Computed values

DFT-PBEsol predicts that rhombohedral Ag3 Pd4 Zn1 [R-3m] has an average volume per atom of 15.1 Å³/atom.

r2SCAN+rVV10 gives Cs4In4O7 [C2] an average volume per atom of 21.4 Å³/atom.